{"compound": "θ-Al₂O₃", "system": "vacancy–Mg defect pair (V_Al–Mg_Al), charge -1, spin 3/2, on the Al site with 4 O at a mean 1.77 Å and the Al site with 6 O at a mean 1.93 Å, about Cs symmetry, nucleus: Al with 6 O at 1.82 to 1.95 Å, 4.78 Å from the atom with the most spin, mean of 2 alike", "method": "PBEsol on HSE06 geometries", "remark": "the ground state is unsure; the isotropic part lacks core polarization", "isotropic hyperfine parameter a for ²⁷Al [MHz]": -7.72, "b(²⁷Al) = (A∥ − A_iso)/2 [MHz]": 0.34}
{"compound": "w-AlN", "system": "vacancy–Zn defect pair (V_N–Zn_Al), charge -1, spin 1/2, about Cs symmetry, nucleus: Al with 4 N at 1.87 to 1.89 Å, 3.05 Å from the atom with the most spin", "method": "PBEsol on HSE06 geometries", "remark": "the isotropic part lacks core polarization", "isotropic hyperfine parameter a for ²⁷Al [MHz]": 17.7, "b(²⁷Al) = (A∥ − A_iso)/2 [MHz]": 1.29}